Calculations on the reaction P-O + HF → P-F + H-O of one molecule with one P-O bond in borophosphosilicate glass with three B and two P to 14 Si (modelled as Si28B6P4O75) (at one 1.57 Å bond picked as typical, with the attacked P bonded to 4 O, and the leaving O to 1 P and 1 Si at an angle of 134° to the bond) with r2SCAN+rVV10 (remark: not checked against measurements; the glass is a bond-switching model) yield an energy of the pre-reaction complex relative to the gas-phase molecule and the bare glass of -0.66 eV.
With harmonic transition-state theory on optB88-vdW//rev-vdW-DF2, we obtain for the reaction Ta((CH3)3CN)* → Ta* + (CH3)3CN* on N-terminated ε-TaN(10-11) (remark: the same calculation in rev-vdW-DF2 missed its lab check on barriers; no saddle, and the path may rise further) a base-10 logarithm of the forward reaction rate constant in s⁻¹ at 200 °C of 1.3, a base-10 logarithm of the forward reaction rate constant in s⁻¹ at 300 °C of 3.3, a base-10 logarithm of the forward reaction rate constant in s⁻¹ at 400 °C of 4.7 and a log₁₀(k_−1/s⁻¹), reverse step, per site with θ = 1 for each reacting adsorbate, T = 300 °C of 5.1.
Calculations on PO(OMe)3 adsorbed on hydroxylated α-Al2O3(0001), with 15.3 bridging OH per nm² (molecular adsorption, coverage 0.73 nm⁻²) with r2SCAN+rVV10 yield a deformation energy of the surface of 0.12 eV, a deformation energy of the adsorbate of 0.09 eV, an interaction term of the adsorption energy, with adsorbate and surface in their deformed geometries of -1.05 eV and a change in nonlocal dispersion energy on adsorption of -0.40 eV.
Calculations on the gas-phase reaction Zr(OMe)4(py) → Zr(OMe)4 + pyridine (py: pyridine) with a collision-limit estimate on ωB97M-V//PBE0-D3(BJ) (remark: not checked against measurements) yield a log10(k∞,max/s⁻¹) at 200 °C of 11.4 and a log10(k∞,max/s⁻¹) at 300 °C of 12.6.
Calculations on an ordered monolayer of the carboxylic acid C12H24O3 (R-COOH → RCOO* + ½ H2, R = 11-hydroxyundecyl) on pristine Mo(110) (3.58 × 10¹⁴ molecules/cm², 1 per cell) with BEEF-vdW on rev-vdW-DF2 geometries (remark: this kind of calculation missed its lab check; such changes were mostly too negative; a carboxylate has bent over, and binds through its carbon too) yield an overlayer-induced change in work function ΔW of -0.63 eV.
With RPBE on rescaled r2SCAN geometries, we obtain for a free-standing wire, 0.58 nm across and running along [010], of IrSi (iridium monosilicide) [Pnma] (6-atom Ir₃Si₃ repeat unit, axial transport at 300 K) (remark: not checked against measurements; its moments gain little, and may vanish with more k-points) a ballistic conductance G_b of 1.91 G₀, an area-specific ballistic conductance G_bal/A of 0.555 ×10¹⁵ S/m², a ballistic conductance per area normalized to the bulk value of 0.821, a conductivity ratio σ/σ_bulk assuming equal, constant relaxation times of 0.634 and a ratio of majority-spin to total ballistic conductance of 50 %.
With ωB97M-V/C-PCM//B3LYP-D4, we obtain for Si–N bond cleavage by aqueous OH⁻ in the silicon nitride cluster model Si(NH₂)₃-NHSi(OH)₃ (explicit solvation by 3 further H2O, 1 mol dm⁻³ etchant, associative mechanism as an alternative to the lowest route found) (remark: this method missed its lab check; ωB97M-V's Si-N barriers are far below those from measured etch rates) a largest free energy barrier at 25 °C measured from the reactants or any preceding minimum of 51.7 kJ/mol.
Calculations on one Kr atom in fluorine-doped silicate glass (SiOF) with 7 at% F (Si₃₆F₈O₆₈ supercell) (static, min.-energy site, 1 cell, d(center–nearest atom) = 3.35 Å in pristine glass, min. contact d(Kr···F) = 3.39 Å) with r2SCAN+rVV10 (remark: the glass is a bond-switching model) yield a highest harmonic eigenfrequency of the guest with the glass immobilised of 40 cm⁻¹ and an ω_harm of the guest (2nd highest mode, fixed host) of 20 cm⁻¹.